DFT results

| compound | theory | remark | result |
|---|---|---|---|
| one ruthenium atom on an unsupported, defect-free monolayer of 1H-MoS2 | rev-vdW-DF2 on r2SCAN+rVV10 geometries | not checked against measurements; assumes that the spin changes freely | barrier to pass through the sheet from where it lands 3.08 eV |
| free-standing monolayer 1H-MoS2 with a 21.8°, Mo-Mo-bonded 5-7 tilt boundary and one adsorbed Hf atom | rev-vdW-DF2 on r2SCAN+rVV10 geometries | not checked against measurements; leaving the opening costs more | barrier to pass through the sheet from where it lands 1.67 eV |
| lone Na atom on free-standing graphene with a V3 trivacancy | r2SCAN+rVV10 | not checked against measurements | barrier to pass through the sheet from where it lands 1.77 eV |
| one Fe atom on a free-standing octahedral (1T) HfSe2 monolayer missing one Se atom from its upper face | HSE06+rVV10 on r2SCAN+rVV10 geometries | not checked against measurements; assumes that the spin changes freely | barrier to pass through the sheet from where it lands (from above) 1.22 eV; barrier to pass through the sheet from where it lands (from below) 1.22 eV |
| one W atom on free-standing monolayer h-BN with a four-atom hole (one N and its three neighbours) whose 6 rim atoms are replaced by O | HSE06+rVV10 on r2SCAN+rVV10 geometries | not checked against measurements; assumes that the spin changes freely | barrier to pass through the sheet from where it lands 1.31 eV |
| 1H-WSe2 monolayer, free-standing, with one top-side Se point vacancy and one Au atom | rev-vdW-DF2 on r2SCAN+rVV10 geometries | not checked against measurements | barrier to pass through the sheet from where it lands (from above) 5.44 eV; barrier to pass through the sheet from where it lands (from below) 3.50 eV |
| 1H-TaS2 monolayer, free-standing, with one top-side S point vacancy and one Ta atom | RPBE on rev-vdW-DF2 geometries | not checked against measurements | barrier to pass through the sheet from where it lands (from above) 2.22 eV; barrier to pass through the sheet from where it lands (from below) 1.84 eV |
| single Re atom on free-standing pristine h-BN monolayer | RPBE on r2SCAN+rVV10 geometries | not checked against measurements; assumes that the spin changes freely | barrier to pass through the sheet from where it lands 4.58 eV |
| single Ta atom on freestanding GaSe monolayer with one Se vacancy in the top Se layer | r2SCAN+rVV10 | not checked against measurements; the atom pulls one of the sheet's from its place; a trap on the path costs more to leave; from below, a trap on the path costs more to leave; leaving the opening costs more | barrier to pass through the sheet from where it lands (from above) 0.52 eV; barrier to pass through the sheet from where it lands (from below) 0.85 eV |
| K adatom on free-standing 1H-WSe2 monolayer with a WSe_3 vacancy cut from the upper face, one W removed with three of its Se neighbours | r2SCAN+rVV10 | not checked against measurements | barrier to pass through the sheet from where it lands (from above) 2.54 eV; barrier to pass through the sheet from where it lands (from below) 2.50 eV |
| one silver atom on an unsupported, defect-free monolayer of 1H-TaS2 | r2SCAN+rVV10 on rev-vdW-DF2 geometries | not checked against measurements; noisy, as this method makes the sheet falsely magnetic | barrier to pass through the sheet from where it lands 4.50 eV |
| lone Nb atom on free-standing graphene with a V3 trivacancy | r2SCAN+rVV10 | not checked against measurements; leaving the opening costs more | barrier to pass through the sheet from where it lands 0.00 eV |
| one Mo atom on free-standing monolayer h-BN with a divacancy | RPBE on r2SCAN+rVV10 geometries | not checked against measurements; assumes that the spin changes freely; leaving the opening costs more | barrier to pass through the sheet from where it lands 1.45 eV |
| Fe adatom on freestanding 1H-MoS2 (monolayer) with one Mo atom substituted by Re | HSE06+rVV10 on r2SCAN+rVV10 geometries | not checked against measurements | barrier to pass through the sheet from where it lands 1.82 eV |
| one Sr atom on unsupported monolayer h-BN with a four-atom pore (one N and its three neighbours missing) | RPBE on r2SCAN+rVV10 geometries | not checked against measurements; leaving the opening costs more | barrier to pass through the sheet from where it lands 0.00 eV; barrier to pass through the sheet from its deepest site 0.07 eV |
| one Cu atom on free-standing monolayer 1T-HfS2 with one S vacancy in the upper face | r2SCAN+rVV10 | not checked against measurements | barrier to pass through the sheet from where it lands (from above) 1.53 eV; barrier to pass through the sheet from where it lands (from below) 0.52 eV |